Calculated properties

| crystal | system | method | remark | ¹⁷O QCC (C_Q) [MHz] |
|---|---|---|---|---|
| amorphous InGaZnO4 of low density (4.75 g/cm³) | O atom (bonded to 2 In and 1 Ga at 1.82 to 2.22 Å), defect-free, quenched sample 4 | LAK on r²SCAN geometries | such values missed their lab check; a learned potential made the glass; the sign means little, as η is near 1 | -3.17 |